When tetragonal NaCaMgCo2Ge2 (No. 129) is calculated with DFT (PBEsol), the ρ is 4.17 g/cm^3, the formation energy ΔEcp relative to the most competing phases is 35 meV per atom and the density of states at the Fermi level is 0.49 per eV per atom.

We ran DFT (r2SCAN) on monoclinic Cd30SnSe21S11 (No. 8) and found that its ρ is 5.24 g/cm^3, its formation energy ΔEcp relative to the most competing phases is 23 meV per atom and its crystal binding energy relative to isolated atoms is 2.66 eV/atom.

When orthorhombic Ti4SiB7 (No. 47) is calculated with DFT (r2SCAN), the ρ is 4.46 g/cm^3, the formation energy ΔEcp relative to the most competing phases is 34 meV per atom, the crystal binding energy relative to isolated atoms is 6.57 eV/atom and the density of states at the Fermi level is 0.15 per eV per atom.

When hexagonal scandium tantalum gallium carbide Sc2TaGaC2 (No. 194) is calculated with DFT (r2SCAN), the ρ is 6.91 g/cm^3, the crystal binding energy relative to isolated atoms is 6.42 eV/atom and the density of states at the Fermi level is 0.423 per eV per atom.

We ran r2SCAN+U on monoclinic copper hafnium tantalum oxide Cu3HfTa3O11 (No. 15) and found that its ρ is 8.42 g/cm^3.

We ran DFT (r2SCAN) on tetragonal CaY2Be2P4ON10 (No. 100) and found that its ρ is 4.00 g/cm^3, its formation energy ΔEcp relative to the most competing phases is 55 meV per atom and its crystal binding energy relative to isolated atoms is 5.51 eV/atom.

When orthorhombic Th2Tc2CoNiSi4 (No. 72) is calculated with DFT (r2SCAN), the ρ is 8.79 g/cm^3, the formation energy ΔEcp relative to the most competing phases is 8 meV per atom, the crystal binding energy relative to isolated atoms is 6.00 eV/atom and the density of states at the Fermi level is 0.53 per eV per atom.

When tetragonal ScZr2Ru4Bi intermetallic (No. 139) is calculated with r2SCAN+rVV10, the ρ is 10.30 g/cm^3, the formation energy ΔEcp relative to the most competing phases is 53 meV per atom, the crystal binding energy relative to isolated atoms is 6.21 eV/atom and the density of states at the Fermi level is 0.12 per eV per atom.

We ran DFT (r2SCAN) on monoclinic Sr3Ge2As4 (No. 15) and found that its ρ is 4.74 g/cm^3, its formation energy ΔEcp relative to the most competing phases is 22 meV per atom and its crystal binding energy relative to isolated atoms is 3.67 eV/atom.

When tetragonal Sc2ZrTaRu4 intermetallic (No. 123) is calculated with DFT (r2SCAN), the ρ is 9.74 g/cm^3, the crystal binding energy relative to isolated atoms is 6.56 eV/atom and the density of states at the Fermi level is 0.257 per eV per atom.

When monoclinic Li3Y4AgSe2S6 (No. 12) is calculated with DFT (r2SCAN), the ρ is 4.02 g/cm^3 and the crystal binding energy relative to isolated atoms is 4.86 eV/atom.

We ran DFT (r2SCAN) on tetragonal Pt2CuGa intermetallic (No. 139) and found that its ρ is 15.60 g/cm^3, its formation energy ΔEcp relative to the most competing phases is -30 meV per atom, its crystal binding energy relative to isolated atoms is 5.04 eV/atom and its density of states at the Fermi level is 0.24 per eV per atom.

When tetragonal VNiPt2 intermetallic (No. 139) is calculated with DFT (r2SCAN), the ρ is 15.31 g/cm^3, the formation energy ΔEcp relative to the most competing phases is 31 meV per atom, the crystal binding energy relative to isolated atoms is 5.64 eV/atom and the density of states at the Fermi level is 0.75 per eV per atom.

When tetragonal TaW4Bi intermetallic (No. 129) is calculated with DFT (r2SCAN), the ρ is 16.34 g/cm^3, the formation energy ΔEcp relative to the most competing phases is 138 meV per atom, the crystal binding energy relative to isolated atoms is 6.95 eV/atom and the density of states at the Fermi level is 0.42 per eV per atom.

When monoclinic platinum vanadium oxide PtV2O6 (No. 15) is calculated with DFT (r2SCAN), the ρ is 5.26 g/cm^3, the formation energy ΔEcp relative to the most competing phases is 15 meV per atom and the crystal binding energy relative to isolated atoms is 5.59 eV/atom.

We ran r2SCAN+U on Ag3VO4 (P-43n) and found that its ρ is 6.41 g/cm^3 and its formation energy ΔEcp relative to the most competing phases is 32 meV per atom.

When LaAl2As3 (Cmc21) is calculated with DFT (r2SCAN), the ρ is 4.32 g/cm^3, the formation energy ΔEcp relative to the most competing phases is 181 meV per atom and the crystal binding energy relative to isolated atoms is 4.14 eV/atom.

When tetragonal Li17Mg18Ni4 intermetallic (No. 139) is calculated with DFT (r2SCAN), the ρ is 1.80 g/cm^3, the formation energy ΔEcp relative to the most competing phases is 48 meV per atom, the crystal binding energy relative to isolated atoms is 1.98 eV/atom and the density of states at the Fermi level is 0.36 per eV per atom.

We ran DFT (r2SCAN) on monoclinic V8B8H (No. 6) (non-spin-polarized) and found that its ρ is 5.64 g/cm^3, its crystal binding energy relative to isolated atoms is 6.07 eV/atom and its density of states at the Fermi level is 0.289 per eV per atom.

When RuC (F-43m) is calculated with r2SCAN+rVV10, the ρ is 8.12 g/cm^3, the formation energy ΔEcp relative to the most competing phases is 381 meV per atom and the crystal binding energy relative to isolated atoms is 6.82 eV/atom.

When orthorhombic CaRhIn2 intermetallic (No. 63) is calculated with DFT (r2SCAN), the ρ is 6.96 g/cm^3, the crystal binding energy relative to isolated atoms is 3.71 eV/atom and the density of states at the Fermi level is 0.463 per eV per atom.

We ran DFT (r2SCAN) on monoclinic scandium hafnium nitride Sc2Hf7N10 (No. 12) and found that its ρ is 10.72 g/cm^3, its formation energy ΔEcp relative to the most competing phases is -2 meV per atom, its crystal binding energy relative to isolated atoms is 7.32 eV/atom and its density of states at the Fermi level is 0.21 per eV per atom.

When Sr4Pb4FeAl3V4O24 (P-43m) is calculated with hybrid DFT (HSE06), the ρ is 7.08 g/cm^3 and the formation energy ΔEcp relative to the most competing phases is 162 meV per atom.

We ran DFT (r2SCAN) on Ru5GaAl7 (I4mm) and found that its ρ is 7.18 g/cm^3, its formation energy ΔEcp relative to the most competing phases is 21 meV per atom, its crystal binding energy relative to isolated atoms is 5.28 eV/atom and its density of states at the Fermi level is 0.19 per eV per atom.

We ran r2SCAN+D4 on NbTeSeI2 (P-1) and found that its ρ is 5.73 g/cm^3.

We ran DFT (r2SCAN) on hexagonal barium gallium tantalum oxide Ba2GaTaO6 (No. 186) and found that its ρ is 7.67 g/cm^3, its formation energy ΔEcp relative to the most competing phases is 15 meV per atom and its crystal binding energy relative to isolated atoms is 6.19 eV/atom.

We ran r2SCAN+rVV10 on orthorhombic gallium aluminum arsenide GaAl2As3 (No. 36) and found that its ρ is 4.26 g/cm^3, its formation energy ΔEcp relative to the most competing phases is 12 meV per atom and its crystal binding energy relative to isolated atoms is 3.82 eV/atom.

When tetragonal Ti4NbC4N (No. 87) is calculated with DFT (r2SCAN), the ρ is 5.62 g/cm^3, the formation energy ΔEcp relative to the most competing phases is 27 meV per atom, the crystal binding energy relative to isolated atoms is 7.16 eV/atom and the density of states at the Fermi level is 0.30 per eV per atom.

When rhombohedral tungsten disulfide is calculated with r2SCAN+D4, the ρ is 7.53 g/cm^3 and the formation energy ΔEcp relative to the most competing phases is -673 meV per atom. In experiments on it, the density is 7.73 g/cm³ (3R).

We ran r2SCAN+D4 on hexagonal zirconium difluoride (No. 194) and found that its ρ is 5.16 g/cm^3 and its formation energy ΔEcp relative to the most competing phases is 234 meV per atom.

We ran DFT (r2SCAN) on Tm5SiS5 (C2/m) and found that its ρ is 6.90 g/cm^3, its formation energy ΔEcp relative to the most competing phases is -14 meV per atom and its density of states at the Fermi level is 0.17 per eV per atom.

When tetragonal Li13AlSi2Te4 (No. 115) is calculated with r2SCAN+rVV10, the ρ is 2.95 g/cm^3, the formation energy ΔEcp relative to the most competing phases is 28 meV per atom and the crystal binding energy relative to isolated atoms is 3.02 eV/atom.